Q: What does SevenNet-l3i5 (machine-learned potential) give for MnReNi4In2 (P4/mmm) (remark: doubtful: the cell and its end members may not have kept one structure)?
A: The energy of mixing from MnNi2In and ReNi2In in the Fm-3m structure is 30.88 meV/atom.